Calculated properties

At the r2SCAN+rVV10 level, a 2D slab of FeS₆Ta₂ (space group C2/m, monoclinic) (number of layers: 2) shows a mean density of states in a window of roughly ±0.2 eV centred on EF of 0.161 states/eV per atom, a near-EF spin polarization of -16.39 % and a highest spin moment of any atom of 2.497 μ_B.
According to MS-PBEl, V(001) (space group Pm-3n, cubic) (slab thickness = 11.2 Å) has a work function Φ of 4.2 eV. When V (Im-3m) is measured, the work function is 4.12 eV (thermionic).